DFT results

diamond cubic Si [Fd-3m], substitutional B impurity neighboring a substitutional N impurity, charge -1, spin 1/2, about C3v symmetry, nucleus: Si with 4 Si at 2.35 to 2.36 Å, 8.13 Å from the atom with the most spin, mean of 3 alike by DD-PBE0 on HSE06 geometries (remark: sensitive to the k-mesh; rough, as it's sensitive to the k-mesh; the isotropic part lacks core polarization) => isotropic hyperfine constant a(²⁹Si) -5.56 MHz, anisotropic HF interaction constant b for ²⁹Si (defined by A∥ = a + 2b) -0.30 MHz